compound	space group	system	method	remark	result
trigonal Hf1 Pt2 S10 Sn2	P3m1, no. 156	neutral Cu interstitial defect, cell size N_atoms = 45	rVV10	doubtful	total magnetization of the cell 0.292 μ_B; largest on-site spin moment 0.025 μ_B
monoclinic Hg5 S1 Se1 Te3	Cm, no. 8	Bi-for-Te substitution (site 3 of 3), site fraction 1/9	hybrid DFT (HSE06)	doubtful	total magnetization of the cell 0.500 μ_B; largest on-site spin moment 0.068 μ_B
K2NiF4-type Ba2ZrO4	-	Sc-for-Zr substitution, site fraction 1/5	DFT (PBEsol)	doubtful	total magnetization of the cell 0.399 μ_B; largest on-site spin moment 0.065 μ_B
rutile germania	P4_2/mnm, no. 136	Rh-for-Ge substitution, site fraction 1/8	optB88-vdW	-	total magnetization of the cell 1 μ_B
orthorhombic SiS2	Ibam	Bi substituting for S, 1 in 32	r2SCAN+D3(BJ)	-	total magnetization of the cell 1 μ_B; largest on-site spin moment 0.324 μ_B
orthorhombic Ca2 O4 Pt1	Pbam, no. 55	F-for-O substitution (next to 2 Pt), site fraction 1/16	DFT (PBEsol)	-	total magnetization of the cell 1 μ_B; largest on-site spin moment 0.429 μ_B
tetragonal Al2 Ge1 N4 Zn1	I-42m, no. 121	Ag-for-Zn substitution, site fraction 1/5	DFT (PBEsol)	-	total magnetization of the cell 1 μ_B; largest on-site spin moment 0.222 μ_B
GeS2	P42/nmc	Au substituting for Ge, 1 in 8	rev-vdW-DF2	-	total magnetization of the cell 0.972 μ_B; largest on-site spin moment 0.089 μ_B
wurtzite magnesium telluride	P6_3mc, no. 186	Ir-for-Mg substitution, Ir doping level: 6.25%	DFT-LDA	-	total magnetization of the cell 3 μ_B; largest on-site spin moment 1.456 μ_B
monoclinic Cs2 Hg3 I8	Cm, no. 8	neutral I monovacancy (site 2 of 5), cell size N_atoms = 26	DFT-LDA	-	total magnetization of the cell 0.942 μ_B; largest on-site spin moment 0.230 μ_B
LiAlO2	I41/amd	Zn substituting for Al, 1 in 10	vdW-DF-cx	-	total magnetization of the cell 1 μ_B; largest on-site spin moment 0.185 μ_B
monoclinic Cu1 S4 Sr1 Ta1	P2_1/m, no. 11	Pd-for-Cu substitution, site fraction 1/4	optB88-vdW	-	total magnetization of the cell 0.999 μ_B; largest on-site spin moment 0.427 μ_B